VKTeO₆ in Ima2 / a learned potential, on a structure that the potential relaxed and DFT didn't / volume after relaxation with a machine-learning interatomic potential instead of DFT 14.33 Å3/atom / E_f (MLIP energy and geometry, not DFT-relaxed) -1.832 eV per atom / MLIP energy above competing phases (MLIP-relaxed structure, no DFT relaxation) -16 meV per atom
CuYC in P4₂/mmc, (001)-oriented surface / r2SCAN / E_vac − E_F 2.00 eV